DFT results

## added W atom in a-HfAl2O5, charge +4, Fermi level at mid-gap, mean over cells' lowest sites
PBEsol on r2SCAN geometries results
remark: not checked against measurements; a learned potential made the glass
solution energy with bulk tungsten as the reference state: 2.21 eV
solution energy (atomic W reference): -6.94 eV

## IrO2 (space group P42/mnm), interstitial V
r²SCAN results
remark: not checked against measurements
E_sol(V) vs. bulk V: -0.72 eV

## tantalum nitride (space group P-62m, No. 189), Si_Ta, the lowest of the inequivalent sites
optB86b-vdW on r2SCAN geometries results
remark: not checked against measurements; may not be converged with the cell's size
Si impurity formation energy, referenced to bulk Si and bulk Ta: 2.65 eV

## ruthenium monosilicide (space group Pm-3m, No. 221), Cr_Ru, rich limits set by the pure elements or spontaneous vacancies, ignoring other compounds
RPBE on r2SCAN geometries results
remark: not checked against measurements; may not be converged with the cell's size
dissolution energy of Cr from bulk Cr (Ru-rich): 0.12 eV
dissolution energy of Cr from bulk Cr (Si-rich): -0.35 eV

## TiSi2O6 in the amorphous state, one HCl molecule, at one cell's lowest site, centred 2.96 Å from the nearest atom of the undisturbed glass, closest contact H to O 2.02 Å
rev-vdW-DF2 on r2SCAN+rVV10 geometries results
remark: not checked against measurements; a learned potential made the glass; for the intact gas, which may also react with the glass
insertion energy (from the gas phase, negative when bound): -0.42 eV

## trimolybdenum silicide (space group Pm-3n, No. 223), Cl bound to the Mo vacancy, Cl next to 6 Mo and 3 Si, including the vacancy's formation, Cl taken from Cl2 gas, removed Mo referred to the pure element
RPBE on rescaled r2SCAN geometries results
remark: not checked against measurements
E_sol (no ZPE): 4.14 eV
heat of solution with the ZPE correction calculated in r2SCAN: 4.17 eV

## zirconium nitride (space group Fm-3m, No. 225), Ge_N, rich limits set by the pure elements or spontaneous vacancies, ignoring other compounds
RPBE on r2SCAN geometries results
remark: not checked against measurements
dissolution energy of Ge from bulk Ge (Zr-rich): 2.71 eV
dissolution energy of Ge from bulk Ge (N-rich): 4.68 eV

## Ni2Al3 (space group P-3m1, No. 164), Ag_Al, the lowest of the inequivalent sites, rich limits set by the pure elements or spontaneous vacancies, ignoring other compounds
PBEsol on r2SCAN geometries results
remark: not checked against measurements
dissolution energy of Ag from bulk Ag (Ni-rich): 0.54 eV
dissolution energy of Ag from bulk Ag (Al-rich): 1.58 eV

## Ta4N3 (space group I4/mmm, No. 139), Mn_N, vacancy-ordered rock-salt structure, the lowest of the inequivalent sites
PBEsol on r2SCAN geometries results
remark: not checked against measurements
dissolution energy of Mn with bulk Mn and N2 as reference states: 6.53 eV

## pentatitanium trisilicide (space group P6_3/mcm, No. 193), Ar_i, most stable site, Ar next to 6 Ti, Ar taken from Ar gas
PBEsol on rescaled r2SCAN geometries results
remark: not checked against measurements
E_sol (no ZPE): 4.45 eV
heat of solution with the ZPE correction calculated in r2SCAN: 4.49 eV

## TiTaN2 (space group I41/amd), interstitial Pt, an ordered alloy
PBEsol on r2SCAN geometries results
remark: not checked against measurements; it pushes an atom of N off its site
E_sol(Pt) vs. bulk Pt: 9.54 eV

## TiAlN2 (space group I41/amd), Ar trapped at a vacancy of Al, Ar next to 6 N and 3 Ti and 5 Al, one Ti atom moved from its own site to a site of Al, including the vacancy's formation, Ar taken from Ar gas, removed Al referred to the pure element
PBEsol on rescaled r2SCAN geometries results
remark: not checked against measurements
E_sol (no ZPE): 9.79 eV
heat of solution with the ZPE correction calculated in r2SCAN: 9.85 eV

## ruthenium dioxide (space group P4_2/mnm, No. 136), N bound to the Ru vacancy, N next to 1 O, one O atom moved from its own site to a site of Ru, including the vacancy's formation, N taken from N2 gas, removed Ru referred to the pure element
RPBE on rescaled r2SCAN geometries results
remark: not checked against measurements; run without spin, though r2SCAN would give the crystal moments
E_sol (no ZPE): 3.90 eV
heat of solution with the ZPE correction calculated in r2SCAN: 3.97 eV

## copper dialuminide (space group I4/mcm, No. 140), Os_Cu, rich limits set by the pure elements or spontaneous vacancies, ignoring other compounds
r²SCAN results
remark: not checked against measurements
dissolution energy of Os from bulk Os (Cu-rich): -0.49 eV
dissolution energy of Os from bulk Os (Al-rich): -0.97 eV

## cobalt disilicide (space group Fm-3m, No. 225), Ca_Si, rich limits set by the pure elements or spontaneous vacancies, ignoring other compounds
optB86b-vdW on r2SCAN geometries results
remark: not checked against measurements
dissolution energy of Ca from bulk Ca (Co-rich): 1.87 eV
dissolution energy of Ca from bulk Ca (Si-rich): 2.54 eV

## Ti2AlC (space group P6_3/mmc, No. 194), Pd_Al
PBEsol on r2SCAN geometries results
remark: not checked against measurements
Pd impurity formation energy, referenced to bulk Pd and bulk Al: 0.51 eV

## hafnium diboride (space group P6/mmm, No. 191), Li_i
RPBE on r2SCAN geometries results
remark: not checked against measurements; may not be converged with the cell's size
E_sol(Li) vs. bulk Li: 6.57 eV

## added Rh atom in a-As2Se3, charge +2, Fermi level at mid-gap, mean over cells' lowest sites
r²SCAN results
remark: not checked against measurements; a learned potential made the glass; the guest binds to a flaw of the glass in some cells; charge or spin leaves the guest in some cells
solution energy with bulk rhodium as the reference state: 0.42 eV
solution energy (atomic Rh reference): -4.99 eV

## bond-switching model of amorphous SiO2 at normal density, one HCl molecule, at one cell's lowest site, centred 3.18 Å from the nearest atom of the undisturbed glass, closest contact H to O 1.93 Å
PBE0-D3(BJ) on r2SCAN+rVV10 geometries results
remark: not checked against measurements; the glass is a bond-switching model
insertion energy (from the gas phase, negative when bound): -0.43 eV

## molybdenum disilicide (space group I4/mmm, No. 139), Hf_Si, rich limits set by the pure elements or spontaneous vacancies, ignoring other compounds
PBEsol on r2SCAN geometries results
remark: not checked against measurements; may not be converged with the cell's size
dissolution energy of Hf from bulk Hf (Mo-rich): 1.04 eV
dissolution energy of Hf from bulk Hf (Si-rich): 1.94 eV

## NbSi2 (space group P6222), Na on Nb's site
RPBE on r2SCAN geometries results
remark: not checked against measurements
Na impurity formation energy, referenced to bulk Na and bulk Nb: 4.14 eV

## ditungsten carbide (space group P-31m, No. 162), Ir_C, the lowest of the inequivalent sites
RPBE on r2SCAN geometries results
remark: not checked against measurements
defect formation energy of dissolved Ir, carbon chemical potential from diamond, Ir from its bulk: 4.42 eV

## Nb4N3 (space group I4/mmm), Ga on N's site, the lowest of the inequivalent sites, rich limits set by the pure elements or spontaneous vacancies, ignoring other compounds
RPBE on r2SCAN geometries results
remark: not checked against measurements
dissolution energy of Ga from bulk Ga (Nb-rich): 3.88 eV
dissolution energy of Ga from bulk Ga (N-rich): 5.70 eV

## dinickel silicide (space group Pnma, No. 62), Mg_i
PBEsol on r2SCAN geometries results
remark: not checked against measurements; the whole cell distorts, so it may depend on the cell's size; it pushes an atom of Ni off its site
E_sol(Mg) vs. bulk Mg: 4.09 eV

## trinickel silicide (space group Pm-3m, No. 221), Mg_Si
r²SCAN results
remark: not checked against measurements
Mg impurity formation energy, referenced to bulk Mg and bulk Si: 1.65 eV

## Ti2AlN (space group P63/mmc), Cl trapped at a vacancy of Ti, Cl next to 3 Ti, one Al atom moved from its own site to a site of Ti, including the vacancy's formation, Cl taken from Cl2 gas, removed Ti referred to the pure element
RPBE on rescaled r2SCAN geometries results
remark: not checked against measurements
E_sol (no ZPE): 3.19 eV
heat of solution with the ZPE correction calculated in r2SCAN: 3.22 eV

## added Be atom in a-Ta75Si25, relaxed from the largest voids, mean over sites
PBEsol on r2SCAN geometries results
remark: not checked against measurements; a learned potential made the glass
solution energy with bulk beryllium as the reference state: 0.12 eV

## iridium monosilicide (space group Pnma, No. 62), Ca_Ir, rich limits set by the pure elements or spontaneous vacancies, ignoring other compounds
PBEsol on r2SCAN geometries results
remark: not checked against measurements
dissolution energy of Ca from bulk Ca (Ir-rich): 1.91 eV
dissolution energy of Ca from bulk Ca (Si-rich): 0.46 eV

## Ta2N (space group P-31m), interstitial W
optB86b-vdW on r2SCAN geometries results
remark: not checked against measurements
E_sol(W) vs. bulk W: 7.66 eV